First-principles data

With r2SCAN meta-GGA, we obtain for Se on a lattice site complexed with O in an interstitial position in diamond cubic Si in Fd-3m (charge 0, Cs symmetry, atom: the defect's O, with 2 Si as neighbours) a Si–O–Si bond angle of 153 degrees.